When Ni incorporated on the Y sublattice in Al$_5$Y$_3$O$_{12}$ garnet is calculated with r2SCAN (remark: this charge state isn't settled), the μ_Ni in the PAW sphere at defect charge state q = +2 is 0.95 μB.
We ran r²SCAN+rVV10 on a gain peak (mostly the B-H stretch of BH bonded to B and Si) in the infrared difference spectrum (after less before, reacting groups only, field normal to the surface, 20 cm-1 line width) of the step Si-H* + B2H6 → Si-B2H5* + H2 on H-terminated Si(100)-(2×1) (one H per dimer atom) (1.2 nm² surface cell) (remark: the product may have lower forms) and found that its vibrational frequency in the harmonic approximation is 2610 cm⁻¹.
We ran RPBE//rev-vdW-DF2 on CH$_3$CH(CH$_3$)OH(ads) → CH$_3$C(CH$_3$)OH(ads) + H(ads) on Rh(111) with 1.3 nm⁻² of preadsorbed hexafluoroacetylacetonate (1.57 nm² cell, hfac: hexafluoroacetylacetonate) and found that its activation barrier relative to the adsorbed reactant is 1.23 eV.
When a surface Ge atom (bonded to H and 2 Ge, and to F of the adsorbate; level with the adsorbate-free surface's top heavy atom) beside reacted NF3 (split into F2N (on Ge) and F (on Ge)) on H-terminated Ge(100)-(2×1) (one H per dimer atom) (adsorption density 0.78 nm⁻²) is calculated with PBEsol ΔSCF on r²SCAN+rVV10 geometries (remark: a 3p hole stands in for the 3d one; other products may be lower), the Ge 3d5/2 binding energy (referenced to the vacuum level of the adsorbate-free surface, calibrated to one measured line) is 34.58 eV and the Ge 3d5/2 relative binding energy (substrate line set to zero) is 0.88 eV.
We ran optB86b-vdW on r²SCAN geometries on Nb on Al's site in Ru2Al3 (I4/mmm) (the lowest of the inequivalent sites) (remark: not checked against measurements) and found that its heat of solution of niobium (references: bulk Nb and bulk Al) is 0.15 eV.
We ran HSE06 (partly with r²SCAN force constants) + T-matrix and Boltzmann transport on Zn incorporated on the Si sublattice in 4H-SiC (4H, Si(h) site, q = -1, S = 1/2, n$_{def}$ = 1×10²⁰ cm⁻³, no phonon-carrier scattering) (remark: the same calculation in r2SCAN missed its lab check on dopants that give free carriers; leaves out scattering by the defect's spin or reorientation; rough, as its electronic state depends on the k-points) and found that its mean phonon-defect scattering rate at 2 THz (mass perturbation only) is 0.14 ns⁻¹, its mean phonon-defect scattering rate at 3 THz (mass perturbation only) is 0.85 ns⁻¹, its mean phonon-defect scattering rate at 4 THz (mass perturbation only) is 3.6 ns⁻¹, its mean phonon-defect scattering rate at 6 THz (mass perturbation only) is 56 ns⁻¹, its mean phonon-defect scattering rate at 8 THz (mass perturbation only) is 120 ns⁻¹ and its mean phonon-defect scattering rate at 12 THz (mass perturbation only) is 53 ns⁻¹.
When BCl(OCH$_3$)$_2$ + CH$_3$OH → B(OCH$_3$)$_3$ + HCl (gas-phase protonolysis) is calculated with ωB97X-D3(BJ), the ΔS‡ (298 K, 1 bar, singlet path, vs. separated reactants) is -173.4 J/(mol K) and the zero-point energy correction to the activation enthalpy from separated reactants (singlet pathway) is 3.2 kJ mol⁻¹.
When Zn in an interstitial position in periclase (MgO) (neutral, defect concentration 1 × 10²⁰ cm⁻³) is calculated with HSE06 (partly with r²SCAN force constants) + T-matrix and Boltzmann transport (remark: the same calculation in r2SCAN missed its lab check), the κ$_{ph}$ at 300 K for a 20 nm phonon-boundary scattering length is 13.2 W/m·K, the κ$_{ph}$ at 300 K for a 100 nm phonon-boundary scattering length is 18.3 W/m·K and the κ$_{ph}$ at 300 K for a 1000 nm phonon-boundary scattering length is 23.3 W/m·K.
When Sc incorporated on the Hf sublattice neighboring N incorporated on the O sublattice in ordered Hf$_{0.5}$Zr$_{0.5}$O$_2$ (#7) (polar orthorhombic phase, Hf and Zr in alternate (001) planes, charge +3, spin 1/2, on the O site with 2 Hf and 1 Zr at a mean 2.11 Å, about C1 symmetry, nucleus: Sc with 6 O at 1.96 to 2.25 Å and 1 N at 2.29 Å, part of the defect, 2.29 Å from the atom with the most spin) is calculated with r²SCAN on HSE06 geometries (remark: transition-metal guests' couplings missed their lab check), the a$_{iso}$(⁴⁵Sc) is -16.0 MHz and the anisotropic hyperfine constant b of ⁴⁵Sc (A∥ = a + 2b) is 3.26 MHz.
We ran RPBE on r²SCAN geometries on Sc diffusion via vacancies in HfB$_2$ (#191) (Hf-site substitutional–vacancy pair, vacancy also on the Hf site) (remark: the same calculation in r2SCAN missed its lab check; may not be converged with the cell's size) and found that its Q at fixed vacancy concentration is 6.37 eV.
We ran r²SCAN+rVV10 on tetragonal (P42/nmc) ZrO$_2$:Sc with Sc at a cation-site fraction of 12.5% and compensating V_O at an O-site fraction of 3.12% (Zr$_{28}$Sc$_4$O$_{62}$ SQS supercell, one configuration, matched to the polar phase's (001) plane at -2% biaxial strain, own lowest-energy orientation) (remark: not checked against measurements) and found that its smallest pseudocubic lattice constant is 4.963 Å, its pseudocubic lattice parameter b$_{pc}$, with a$_{pc}$ ≤ b$_{pc}$ ≤ c$_{pc}$ is 5.127 Å and its long-axis lattice parameter of the pseudocubic cell is 5.170 Å.
When a Zn atom (bonded to 4 O; 3.11 Å from the defect) at interstitial H (charge -1; as a hydroxyl; nearest metals Ga at 2.5 Å, In at 2.7 Å, In at 3.0 Å, Ga at 3.1 Å and Zn at 3.1 Å) in amorphous In-Ga-Zn oxide (In:Ga:Zn = 1:2:1) is calculated with LAK on r²SCAN geometries (remark: such values missed their lab check; a learned potential made the glass; it may ionize in a larger cell; metals trap two of the electrons, and in HSE06 such forms are almost never as stable as charge +1), the ⁶⁷Zn NMR quadrupolar coupling parameter C_Q is -22.3 MHz.
When a top Pd atom (originally bonded to 4 Cl) carrying 1 DME (DME = 1,2-dimethoxyethane) on (110) facet of α-PdCl$_2$ (1.55 nm² supercell) is calculated with r²SCAN+rVV10 (remark: a state may be metastable), the Pd Bader charge is 0.81 e, the total Bader charge of the ligands is 0.26 e, the outward shift of the Pd atom is 1.40 Å, the length of the shortest bond between Pd and a surface atom is 2.27 Å and the remaining back-bond count of the Pd atom to the surface is 2.
When one impact of a neutral 50 eV Ar atom on reconstructed F-terminated amorphous SiO$_2$ (0 K slab, normal-incidence trajectory whose line lies 0.81 Å from F at the top and 1.47 Å from Si 1.3 Å under the top) is calculated with RPBE on r²SCAN geometries (remark: not checked against measurements; a longer run might end differently; one trajectory, not a mean; a learned potential made the glass), the net reaction energy of the Ar impact, relaxed slab with Ar and all ejecta at rest, against the untouched slab and free projectile is 2.54 eV.
We ran DD-PBE0 on HSE06 geometries on a C interstitial neighboring a substitutional Ge impurity in diamond (C) (charge +1, spin 1/2, about C1 symmetry, nucleus: C with 3 C at 1.39 to 1.50 Å and 1 Ge at 1.82 Å, 2.13 Å from the atom with the most spin) and found that its ¹³C isotropic hyperfine parameter a$_{iso}$ is 72.5 MHz, its b(¹³C) (where A∥ = a + 2b) is 9.22 MHz and its spin density integrated over the atom's Voronoi cell is 0.071 electrons.
We ran DD-PBE0 on HSE06 geometries on Na incorporated on the Al sublattice in wurtzite AlN (#186) (charge 0, spin 1, about Cs symmetry, nucleus: N with 3 Al at 1.81 to 1.82 Å and 1 Na at 2.15 Å, 3.6 Å from the atom with the most spin) and found that its a$_{iso}$(¹⁴N) is 1.14 MHz, its ¹⁴N dipolar HFCC A$_{dip}$ (A∥ = A$_{iso}$ + 2A_dip) is 1.53 MHz, its ¹⁴N nuclear quadrupole coupling constant is -0.39 MHz and its spin density integrated over the atom's Voronoi cell is 0.063 electrons.
When a vacant O site neighboring Cu incorporated on the Zn sublattice in wurtzite ZnO (#186) (overall spin moment 1 μB when the defect charge is +2, 0 μB when it is +1) is calculated with r2SCAN (remark: such energies were too low in their lab check), the vertical photoluminescence energy for electron capture at charge +2 is 0.06 eV and the vertical photoionisation energy for hole release from charge state +2 is 1.20 eV.
When Ga migration by the vacancy mechanism in Ni2Al3 (P-3m1) (on Ni's site, paired with a vacancy of Ni, rich limits set by the pure elements or spontaneous vacancies, ignoring other compounds) is calculated with RPBE on r²SCAN geometries (remark: the same calculation in r2SCAN missed its lab check; the whole cell distorts, so it may depend on the cell's size; an upper bound; diffusion in real samples may be far faster), the diffusion activation energy at the equilibrium vacancy concentration under Ni-rich conditions is 4.29 eV and the diffusion activation energy at the equilibrium vacancy concentration under Al-rich conditions is 2.81 eV.
When a CN adlayer on Al-terminated D0₂₃ ZrAl$_3$(110) (supercell area of 1.47 nm²) is calculated with r²SCAN+rVV10//rev-vdW-DF2 (remark: not checked against measurements), the coverage-dependent average formation energy per adsorbate, θ = 0.7 nm⁻², relative to CH$_4$, NH$_3$ and H$_2$ in the gas phase is 2.24 eV and the coverage-dependent average formation energy per adsorbate, θ = 2.7 nm⁻², relative to CH$_4$, NH$_3$ and H$_2$ in the gas phase is 2.36 eV.
When Ni incorporated on the B sublattice in cubic BN (charge 0, spin 3/2, about Td symmetry, nucleus: B with 4 N at 1.55 to 1.56 Å, 5.12 Å from the atom with the most spin, mean of 12 alike) is calculated with DD-PBE0 on HSE06 geometries, the isotropic ¹¹B hyperfine coupling constant is 0.23 MHz, the A$_{dip}$(¹¹B) (A∥ = A$_{iso}$ + 2A_dip) is 0.20 MHz, the ¹¹B quadrupolar coupling constant C$_Q$ is 0.09 MHz and the spin density integrated over the atom's Voronoi cell is 0.002 electrons.
We ran HISS + one-dimensional multiphonon theory with HSE06 coupling on C incorporated on the La sublattice in hexagonal La$_2$O$_3$ (#164) (overall spin moment 0 μB when the defect charge is +1, 1 μB when it is 0) (remark: one charge is never the lowest (negative U); from an extrapolated curve; such values missed their lab check badly, and real capture can be far faster) and found that its direct multiphonon-emission cross section for conduction-band electron capture at 300 K, q = +1 is 6.8e-15 cm².
We ran HSE06 ΔSCF on r²SCAN+rVV10 geometries on a C atom (in C4H10Al; bonded to 2 H, C and Al) of reacted AlEt3 (split into C4H10Al (on Ga and O) and C2H5 (on Ga)) on pristine β-Ga$_2$O$_3$(010) (adsorption density 0.73 nm⁻²) (remark: not checked against measurements; the surface is metastable, as it has a lower form; other products may be lower) and found that its ΔE$_B$(C 1s) with C bonded to 2 H, C and Al in gas-phase AlEt3 as zero is 0.09 eV.
We ran binary-encounter-Bethe (BEB) theory on G0W0 levels//ωB97X-D3(BJ) on gaseous NbBr3 (name: niobium tribromide) (remark: not checked against measurements) and found that its total electron impact ionisation cross-section at 10 eV is 0.267 Å², its total electron impact ionisation cross-section at 12 eV is 1.07 Å², its total electron impact ionisation cross-section at 15 eV is 4.41 Å², its total electron impact ionisation cross-section at 20 eV is 9.05 Å², its total electron impact ionisation cross-section at 30 eV is 14.3 Å² and its total electron impact ionisation cross-section at 50 eV is 17.6 Å².
We ran rev-vdW-DF2 on CH$_3$C(CH$_2$)(CH$_3$)NH$_2$_ads on cobalt (0001) and found that its net adsorbate charge (Bader partitioning of the electron density) is -0.25 e, its adsorption-induced work function change at a coverage of one adsorbate per 0.85 nm² is -1.38 eV and its highest harmonic vibrational frequency of the adsorbate is 3382 cm⁻¹.